Calculations on KNaVF6 in F-43m with DFT (PBEsol) yield a magnetic moment of 0.11 μB/atom.

Calculations on Sn3Ge5 in Cm with DFT (PBEsol) yield a density of states within about 0.2 eV of the Fermi level of 0.109 states/eV per atom.